Computed values

crystal  symmetry  case  functional  remark  result
MoRh₂Zn (1 1 0) surface  P4/mmm  film thickness 3.9 Å  TM  -  DOS near EF (about ±0.2 eV) 1.200 states/eV per atom
Rb₂CoSe₂  Ibam  -  DFT (r2SCAN)  not the ground state  lattice constant a 7.177 Å; lattice constant b 13.73 Å; lattice parameter c 6.498 Å